Calculated properties

CaMg₅O₆ (calcium magnesium oxide) (space group C2/m), temperature: 900, bands: hse06, carriers: electrons, doping: 19 by AMSET without the carriers' screening of phonons (r2SCAN's bands fitted to HSE06's, with spin-orbit coupling) => AMSET-calculated electron mobility μ_e at 900 K 10 cm² V⁻¹ s⁻¹, AMSET electron mobility along the second-best axis at 900 K 10 cm² V⁻¹ s⁻¹, fraction of electron scattering due to polar phonons in the pure crystal at 900 K 99 %, 1/τ_POP (electrons, pure crystal, 900 K) 455.6 per ps, AMSET-calculated mobility at 900 K for an electron concentration of 10¹⁹ cm⁻³ 9 cm² V⁻¹ s⁻¹, electrical conductivity σ calculated with AMSET for 10¹⁹ cm⁻³ electron doping at 900 K 14 S/cm
Bi2GeTe4 (space group R-3m) by AMSET without the carriers' screening of phonons (r2SCAN's bands fitted to HSE06's, with spin-orbit coupling) => AMSET-calculated electron mobility μ_e at 900 K 50 cm² V⁻¹ s⁻¹, (S²σ)_max (n-type, T = 900 K, AMSET) 20.5 μW/(cm K²), Seebeck coefficient calculated with AMSET at 900 K and an electron concentration of 10¹⁹ cm⁻³ -41 μV/K, maximum figure of merit zT under electron doping at 900 K using an assumed lattice thermal conductivity 0.47, AMSET electron mobility along the second-best axis at 900 K 71 cm² V⁻¹ s⁻¹, 1/τ_POP (electrons, pure crystal, 900 K) 117.3 per ps
stannite-type CuZn₂GaS₄ by AMSET without the carriers' screening of phonons (r2SCAN's bands fitted to HSE06's, with spin-orbit coupling) => AMSET-calculated electron mobility μ_e at 900 K 58 cm² V⁻¹ s⁻¹, (S²σ)_max (n-type, T = 900 K, AMSET) 5.3 μW/(cm K²), Seebeck coefficient calculated with AMSET at 900 K and an electron concentration of 10¹⁹ cm⁻³ -240 μV/K, maximum figure of merit zT under electron doping at 900 K using an assumed lattice thermal conductivity 0.37, AMSET electron mobility along the second-best axis at 900 K 57 cm² V⁻¹ s⁻¹, 1/τ_POP (electrons, pure crystal, 900 K) 117.5 per ps
IGZO (space group R3m) by AMSET without the carriers' screening of phonons (r2SCAN's bands fitted to HSE06's, with spin-orbit coupling) => AMSET-calculated electron mobility μ_e at 900 K 24 cm² V⁻¹ s⁻¹, (S²σ)_max (n-type, T = 900 K, AMSET) 2.9 μW/(cm K²), Seebeck coefficient calculated with AMSET at 900 K and an electron concentration of 10¹⁹ cm⁻³ -249 μV/K, maximum figure of merit zT under electron doping at 900 K using an assumed lattice thermal conductivity 0.21, AMSET electron mobility along the second-best axis at 900 K 24 cm² V⁻¹ s⁻¹, 1/τ_POP (electrons, pure crystal, 900 K) 270.8 per ps
HgGeN2 (space group Pna21) by AMSET without the carriers' screening of phonons (r2SCAN's bands fitted to HSE06's, with spin-orbit coupling) => AMSET-calculated electron mobility μ_e at 900 K 77 cm² V⁻¹ s⁻¹, (S²σ)_max (n-type, T = 900 K, AMSET) 4.6 μW/(cm K²), Seebeck coefficient calculated with AMSET at 900 K and an electron concentration of 10¹⁹ cm⁻³ -199 μV/K, maximum figure of merit zT under electron doping at 900 K using an assumed lattice thermal conductivity 0.32, AMSET electron mobility along the second-best axis at 900 K 78 cm² V⁻¹ s⁻¹, 1/τ_POP (electrons, pure crystal, 900 K) 130.5 per ps
Al8SbAs7 (space group F-43m) by AMSET without the carriers' screening of phonons (r2SCAN's bands fitted to HSE06's, with spin-orbit coupling) => AMSET-calculated electron mobility μ_e at 900 K 81 cm² V⁻¹ s⁻¹, (S²σ)_max (n-type, T = 900 K, AMSET) 27.4 μW/(cm K²), Seebeck coefficient calculated with AMSET at 900 K and an electron concentration of 10¹⁹ cm⁻³ -310 μV/K, maximum figure of merit zT under electron doping at 900 K using an assumed lattice thermal conductivity 0.78, AMSET electron mobility along the second-best axis at 900 K 81 cm² V⁻¹ s⁻¹, 1/τ_POP (electrons, pure crystal, 900 K) 58.6 per ps
W2SbAs3O12 (space group Pm) by AMSET without the carriers' screening of phonons (r2SCAN's bands fitted to HSE06's, with spin-orbit coupling) => AMSET-calculated electron mobility μ_e at 900 K 2 cm² V⁻¹ s⁻¹, (S²σ)_max (n-type, T = 900 K, AMSET) 2.5 μW/(cm K²), Seebeck coefficient calculated with AMSET at 900 K and an electron concentration of 10¹⁹ cm⁻³ -423 μV/K, maximum figure of merit zT under electron doping at 900 K using an assumed lattice thermal conductivity 0.16, AMSET electron mobility along the second-best axis at 900 K 3 cm² V⁻¹ s⁻¹, 1/τ_POP (electrons, pure crystal, 900 K) 573.5 per ps
SrLa₂O₄ (strontium lanthanum oxide) (space group Fd-3m), temperature: 900, carriers: electrons, doping: 19 by AMSET, without screening, in r2SCAN with spin-orbit coupling => AMSET-calculated electron mobility μ_e at 900 K 3 cm² V⁻¹ s⁻¹, Seebeck coefficient calculated with AMSET at 900 K and an electron concentration of 10¹⁹ cm⁻³ -420 μV/K, (S²σ)_max (n-type, T = 900 K, AMSET) 4.1 μW/(cm K²)